Relaxed structures from a DFT study of the gas-phase silylation Ta(CH3O)5 + SiH4 → Ta(CH3O)4(SiH3) + CH3OH

They can include metastable forms and fragments. Learned potentials proposed many of the starting structures.

The products' complex (5 C, 19 H, 5 O, 1 Si and 1 Ta atoms, singlet), relaxed in ωB97X-D3(BJ):
31
pbc="F F F"
Ta 0.37 -0.389 0.32
C -0.03 2.88 0.126
H 1.033 2.803 0.386
H -0.616 2.989 1.051
H -0.197 3.745 -0.533
O -0.376 1.669 -0.56
C 2.568 0.931 -1.383
H 2.254 0.284 -2.222
H 2.235 1.961 -1.605
H 3.67 0.931 -1.325
O 2.03 0.475 -0.172
C -0.442 0.894 3.165
H 0.104 1.749 3.601
H -0.481 0.085 3.915
H -1.478 1.207 2.947
O 0.203 0.453 2.01
C 1.013 -3.383 0.466
H 2.078 -3.634 0.605
H 0.403 -4.131 0.997
H 0.774 -3.419 -0.611
O 0.754 -2.104 0.993
C -0.694 -1.119 -2.608
H -1.652 -1.605 -2.353
H -0.911 -0.128 -3.045
H -0.187 -1.729 -3.374
O 0.12 -0.992 -1.48
Si -2.323 -0.536 0.369
H -3.011 -0.361 1.688
H -2.968 -1.741 -0.243
H -1.339 1.61 -0.67
H -2.905 0.604 -0.454
